Calculated properties

At the r2SCAN with HSE06 band edges level, interstitial H in SrGa2O4 (P21) shows an ε(1+/1-) − E_v of 3.97 eV and an E_c − ε(1+/1-) of 0.84 eV.
According to r2SCAN with HSE06 band edges, F at the S position (F_{S}) in monoclinic Zn3TeS2 (Cc) (site 4a at 0.4 0.26 0.64) (remark: further charges may be stable) has an ε(1+/1-) − E_v of 1.76 eV and an E_c − ε(1+/1-) of 0.82 eV.
According to HSE, N at the Te position (N_{Te}) in rhombohedral InGeTe3 (R-3) has an ε(1+/1-) − E_v of 0.27 eV and an E_c − ε(1+/1-) of 0.88 eV.
According to HSE, F at the S position (F_{S}) in orthorhombic ordered CdSe0.75S0.25 (Pmn21) has an ε(1+/0) − E_v of 1.70 eV and an E_c − ε(1+/0) of 0.02 eV.
According to DD-RSH-CAM, Sn at the As position (Sn_{As}) in α-arsenic telluride (C2/m) (site 4i at 0.29 0 0.86) has an ε(1+/0) − E_v of 0.35 eV, an E_c − ε(1+/0) of 0.27 eV, an ε(0/1-) − E_v of 0.39 eV and an E_c − ε(0/1-) of 0.24 eV.
According to r2SCAN with HSE06 band edges, the Mo interstitial (Mo_{i}) in wurtzite aluminum nitride (P63mc) (remark: further charges may be stable) has an ε(1+/0) − E_v of 3.74 eV and an E_c − ε(1+/0) of 1.86 eV.
At the HSE level, a Se vacancy (V_{Se}) in orthorhombic Ba2OSe (Pmn21) (remark: further charges may be stable) shows an ε(2+/1+) − E_v of 1.59 eV, an E_c − ε(2+/1+) of 1.31 eV, an ε(1+/0) − E_v of 2.57 eV and an E_c − ε(1+/0) of 0.33 eV.
According to r2SCAN with HSE06 band edges, interstitial Ga in Ca3Ga2P4 (C2/c) has an ε(3+/2+) − E_v of 0.33 eV, an E_c − ε(3+/2+) of 1.36 eV, an ε(2+/1+) − E_v of 0.44 eV and an E_c − ε(2+/1+) of 1.25 eV.